Task: estimate the r²SCAN result for Ba3La (space group Fm-3m, #225).
Answer: electron-phonon interaction constant lambda 0.329 and electron mean free path at 300 K 5.644 nm

Task: estimate the r²SCAN result for Zn7Rh (space group Fm-3m, #225).
Answer: electron-phonon interaction constant lambda 0.479 and electron mean free path at 300 K 7.782 nm

Task: estimate the r²SCAN result for inverse perovskite Lu3InN.
Answer: electron-phonon interaction constant lambda 0.223 and electron mean free path at 300 K 9.806 nm

Task: estimate the r²SCAN result for MnP-type NiSi (space group Pnma, #62) (+0.75% uniaxial strain along [010]).
Answer: electron-phonon interaction constant lambda 0.212 and electron mean free path at 300 K 15.38 nm

Q: What does GGA-PBEsol give for Ru5Ag3 (space group Amm2, #38) (on the lattice of Ru5Rh3)?
A: The electron-phonon interaction constant lambda is 0.573 and the electron mean free path at 300 K is 2.315 nm.

Q: What does r²SCAN give for ZrTiGe2Si2 (space group C2, #5)?
A: The electron-phonon interaction constant lambda is 0.376 and the electron mean free path at 300 K is 9.609 nm.

Task: estimate the r²SCAN result for HfTi2NbN4 (space group Pmm2, #25).
Answer: electron-phonon interaction constant lambda 0.720 and electron mean free path at 300 K 3.258 nm

Task: estimate the GGA-PBEsol result for Zr2N (space group Pnnm).
Answer: electron-phonon interaction constant lambda 0.369 and electron mean free path at 300 K 7.051 nm